Computed values

formula & space group & case & method & remark & result \\
\hline
SbO(PO4) & C2/c, #15 & substitutional Si impurity at the P site (SiP) & r2SCAN, against HSE06's band edges & - & deepest defect transition level, from the nearer of the VBM and CBM 1.82 eV; depth of the donor charge transition level from the CBM 4.83 eV; EA − EV 1.82 eV \\
Bi3ReO8 & I2_13, #199 & substitutional N impurity at the O site (NO) & r2SCAN, against HSE06's band edges & - & deepest defect transition level, from the nearer of the VBM and CBM 0.90 eV; depth of the donor charge transition level from the CBM 2.95 eV; acceptor transition level of the dopant relative to the valence-band maximum 0.90 eV \\
Cs2Th(AsO4)2 & I4_1/amd, #141 & substitutional Ge impurity at the As site (GeAs) & r2SCAN, against HSE06's band edges & - & deepest defect transition level, from the nearer of the VBM and CBM 1.81 eV; acceptor transition level relative to the valence band maximum 1.81 eV; classical energy barrier to non-radiative capture at the defect 0.72 eV \\
spinel Y2MgSe4 & - & H interstitial (H_i) & r2SCAN+rVV10, against HSE06's band edges & - & deepest defect transition level, from the nearer of the VBM and CBM 0.79 eV; interstitial hydrogen donor depth EC − ED 0.79 eV; acceptor transition level relative to the valence band maximum 1.38 eV \\
Cd4SiSe6 & Cc, #9 & H interstitial (H_i) & a hydrogen-like model (on r2SCAN+rVV10's band mass) & a hydrogen-like estimate & deepest defect transition level, from the nearer of the VBM and CBM 0.02 eV; depth of the donor charge transition level from the CBM 0.02 eV \\
β-Cd3TeO6 & - & H interstitial (H_i) & a hydrogen-like model (on r2SCAN's band mass) & - & deepest defect transition level, from the nearer of the VBM and CBM 0.03 eV; depth of the donor charge transition level from the CBM 0.03 eV \\
RbLiSe & P4/nmm, #129 & H interstitial (H_i) & r2SCAN+rVV10, against HSE06's band edges & - & deepest defect transition level, from the nearer of the VBM and CBM 1.48 eV; depth of the donor charge transition level from the CBM 1.48 eV; Hi acceptor level above the VBM 1.89 eV \\
KErBr4 & P2/c, #13 & H interstitial (H_i) & r2SCAN, against HSE06's band edges & 4f levels left out & deepest defect transition level, from the nearer of the VBM and CBM 2.69 eV; interstitial hydrogen donor depth EC − ED 2.88 eV; acceptor transition level relative to the valence band maximum 2.69 eV \\
SmAgSe2 & P-421m & interstitial H & r2SCAN+rVV10, against HSE06's band edges & 4f levels left out & deepest defect transition level, from the nearer of the VBM and CBM 0.69 eV; depth of the donor charge transition level from the CBM 0.69 eV; Hi acceptor level above the VBM 1.08 eV \\